DFT results

Within non-spin-polarized r2SCAN+rVV10//rev-vdW-DF2 in VASP, the reaction RuOF3* → RuOF2* + F* on Ru(0001) (remark: the same calculation in rev-vdW-DF2 missed its lab check; these minima needn't be the lowest) is found to have an E$_a$,fwd (from the adjacent pre-TS minimum) of 0.091 eV and an E$_{TS}$ − E(local minimum just after the TS) of 0.592 eV.